When SrLa2Ga3 (P4/mmm, tetragonal) is calculated with PBEsol, the density of states N(E) averaged over approximately EF ± 0.2 eV is 0.694 states/eV per atom. When Pd2Ag2Al (I4/mmm, tetragonal) is calculated with WC, the density of states N(E) averaged over approximately EF ± 0.2 eV is 0.293 states/eV per atom. When Ta2Mo (C2/m, monoclinic) is calculated with HSE06, the density of states N(E) averaged over approximately EF ± 0.2 eV is 0.814 states/eV per atom and the Fermi-surface average of vF is 5.362 10⁵ m/s. When AgTi (Cmme, orthorhombic) (in the MgTi lattice) is calculated with r²SCAN, the density of states N(E) averaged over approximately EF ± 0.2 eV is 0.824 states/eV per atom, the Fermi-surface average of vF is 2.455 10⁵ m/s, the intraband plasma frequency ωp (isotropic average) is 4.134 eV and the bulk resistivity × MFP, directional mean is 13.70 10⁻¹⁶ Ω m².